DFT results

formula	space group	system	functional	remark	result
monoclinic InSc5N6	P2/m	-	GGA-PBEsol	-	shortest distance from N to its first shell of neighbours 2.191 Å; longest distance from N to its first shell of neighbours 2.320 Å
ZnGeN2	R3m	at 15 GPa	GGA-PBEsol	doubtful	shortest distance from N to its first shell of neighbours 1.752 Å
monoclinic MoW6N7	Cm	-	GGA-PBE	-	shortest distance from N to its first shell of neighbours 2.150 Å; longest distance from N to its first shell of neighbours 2.247 Å
monoclinic In3ScY2N6	C2	-	r²SCAN	-	shortest distance from N to its first shell of neighbours 2.282 Å; longest distance from N to its first shell of neighbours 2.455 Å